Simulation summary

Calculations on barytocalcite BaCaC2O6 (temperature: 300 K) with r²SCAN yield a median free path (heat carriers) of 8.5 nm, a median speed (heat carriers) of 2.3 km/s and a median lifetime (heat carriers) of 4.1 ps. Calculations on tetragonal CeSF (space group #129) (temperature: 300 K) with r²SCAN yield a median free path (heat carriers) of 20 nm, a median speed (heat carriers) of 2.6 km/s and a median lifetime (heat carriers) of 7.2 ps.